compound, symmetry, theory, formation energy [eV per atom]
K2CeMgS4, "P2/m, No. 10", r²SCAN+rVV10, -1.78
SrYAgS3, "P21/m, No. 11", r2SCAN meta-GGA, -1.86
HfNbSb, I4/mmm, r2SCAN meta-GGA, -0.49
C13H15NO5, "P-1, No. 2", r²SCAN+rVV10, -0.34
CsNa2TlI4, "P2/m, No. 10", r²SCAN+rVV10, -1.32
C12I4F6, "P21212, No. 18", r²SCAN+rVV10, -0.36
Mo2Al8Si, "C2/m, No. 12", r2SCAN meta-GGA, -0.17
C12H12CuN8, "P-1, No. 2", r²SCAN+rVV10, 0.08
La3ZnN, "P4/mbm, No. 127", r²SCAN+rVV10, -0.78
FrRaNbS4, P21/m, r²SCAN+rVV10, -1.66
SrRhSi2, "Cmcm, No. 63", r2SCAN meta-GGA, -0.71
CdAl2Br6Cl2, "P-3, No. 147", r²SCAN+rVV10, -1.29
Rb2MgCdF6, "Fm-3m, No. 225", r2SCAN meta-GGA, -3.14
CsLi7(P2O7)2, P-1, r2SCAN meta-GGA, -2.54
Ba3Sc2TaO9, "P-3m1, No. 164", r2SCAN meta-GGA, -3.35
Na3Zn4F12, Im-3, r2SCAN meta-GGA, -2.60
CaLaPd2In4, "Amm2, No. 38", r2SCAN meta-GGA, -0.75
Rb4Mg2PbSn, "Amm2, No. 38", r2SCAN meta-GGA, -0.23
Na3CoCr3O8, "R-3m, No. 166", r²SCAN+U, -2.03
ScCo3As2, C2/m, r2SCAN meta-GGA, -0.50
Tl2Ba2USe6, "C2/m, No. 12", r²SCAN+rVV10, -1.38
La2O2ICl, "P4mm, No. 99", r2SCAN meta-GGA, -3.27
TlAgIrBr6, "P312, No. 149", r²SCAN+rVV10, -0.44
Sr3Ga4Ge2, "C2/m, No. 12", r2SCAN meta-GGA, -0.64